DFT results

crystal; symmetry; system; method; result
ordered Hg0.5Cd0.5Se; P3m1, no. 156; -; PET-OMAD-S (machine-learned potential); B0 51 GPa
BaCaPd4Sb4 (barium calcium palladium antimonide); I4/mmm, no. 139; on the lattice of BaCaPd4As4; PBEsol; N(E) within ~0.2 eV of EF 0.298 states/eV per atom
Ba3Sn2; P43212; -; LDA; harmonic mean of the directional hole effective masses 0.800 mₑ
ordered Sn0.25Ge0.75S; Pm, no. 6; -; rev-vdW-DF2; mean atomic volume 21.8 Å^3/atom
Tl2PbSnI6 (thallium lead tin iodide); P4/mmm, no. 123; -; PBEsol+D3(BJ); calculated electronic band gap 0.71 eV
dinickel germanide; P63/mmc, no. 194; -; PBEsol; N(E) within ~0.2 eV of EF 0.618 states/eV per atom
ordered Ge0.25Si0.75; R3m, no. 160; -1.2% uniaxial strain along [0001]; PBEsol; mean atomic volume 20.5 Å^3/atom
Fe2PtPdNi8 intermetallic; Pm, no. 6; -4.5% uniaxial strain along [001]; LDA; magnetic moment 0.93 μB/atom